When randomly placed Pt atoms on Al sites in PtAl2 (space group Fm-3m) (5.8 per 100 lattice sites, or 9% of the Al sites) is calculated with DFT-PBEsol, the typical Pt–Pt NN distance is 2.69 Å, the typical interatomic distance from platinum to the closest aluminum atom is 2.53 Å and the typical Al–Al NN distance is 2.91 Å.